Compound	Symmetry	System	Method	Remark	Calculated smallest direct gap [eV]
In4S5Se	C2	-	GW (G0W0 from PBE)	doubtful: the step to a band edge, which was taken from another method's bands, may not hold here	0.538
GeSi2	P3m1	-2.4% biaxial strain in the (11-20) plane, other dimensions held	HSE06 hybrid DFT	-	1.899
Cd₂SnGeO₆	R3	on the lattice of Zn2SnGeO6	PBEsol0	-	4.087
Cd₂SeTe	P3m1	+3% biaxial strain in the (0001) plane	PBE+D2	-	0.232
GaAl₂P₃	Cmc2₁	Cmc21 order with 44% unlike pairs	HSE06@PBE	-	2.598
CdZnSn2O6	R3	+2% biaxial strain in the (10-10) plane	DFT (PBEsol)	-	1.144
Ge₃Si₃N₈	R3	+0.75% uniaxial strain along [0001]	HSE06@PBE	-	4.653
WMoS4	-	sheet, +1.5% biaxial strain in its plane	HSEsol	-	2.213